LiHo4Al3 (I4/mmm), pair: Al Li by a learned potential, in random cells that it relaxed and DFT didn't -> MLIP ordering energy (MLIP-relaxed cells, no DFT relaxation) 19 meV/atom
Sn2Sb2Te5 (P-3m1), pair: Sb Sn by a learned potential, in random cells that it relaxed and DFT didn't -> MLIP ordering energy (MLIP-relaxed cells, no DFT relaxation) 11 meV/atom
Co3Ni13 (Im-3m) by a learned potential, in random cells that it relaxed and DFT didn't -> MLIP ordering energy (MLIP-relaxed cells, no DFT relaxation) -4 meV/atom
Y3PtAl3Ge2 (P-62m), pair: Al Ge by a learned potential, in random cells that it relaxed and DFT didn't -> MLIP ordering energy (MLIP-relaxed cells, no DFT relaxation) 174 meV/atom
GaAlSe3 (Cc), pair: Al Ga by a learned potential, in random cells that it relaxed and DFT didn't -> MLIP ordering energy (MLIP-relaxed cells, no DFT relaxation) -1 meV/atom
Er2Ir3Si (R-3m), pair: Ir Si by a learned potential, in random cells that it relaxed and DFT didn't -> MLIP ordering energy (MLIP-relaxed cells, no DFT relaxation) 72 meV/atom
Ta4CoAs (I422), pair: As Co by a learned potential, in random cells that it relaxed and DFT didn't -> MLIP ordering energy (MLIP-relaxed cells, no DFT relaxation) 33 meV/atom
ZrNbC2 (R-3m), pair: Nb Zr by a learned potential, in random cells that it relaxed and DFT didn't -> MLIP ordering energy (MLIP-relaxed cells, no DFT relaxation) 14 meV/atom
MnFeCo6 (Amm2), pair: Fe Mn by a learned potential, in random cells that it relaxed and DFT didn't -> MLIP ordering energy (MLIP-relaxed cells, no DFT relaxation) -1 meV/atom